Simulation summary

compound	symmetry	functional	remark	maximum local magnetic moment [μB]	μ0M [T]	unsigned degree of spin polarisation at EF [%]	energy of the lowest non-ferromagnetic order relative to the ferromagnetic state [meV per magnetic atom]
Nb3C3Sb	No. 47	r2SCAN	the magnetic order is undecided	0.10	0.02	1	1